Crystal; Symmetry; Method; Remark; VRH Young's modulus [GPa]; Largest local magnetic moment (spin contribution) [Bohr magnetons]; Poisson's ratio from the Hill-averaged bulk and shear moduli; Longitudinal sound speed in the polycrystalline material [km/s]
Mg2MnCoNi4N2; I4/mmm, no. 139; DFT-r2SCAN; "not the ground state; doubtful: two programs disagree under PBEsol"; 206.6; 3.328; 0.298; 6.613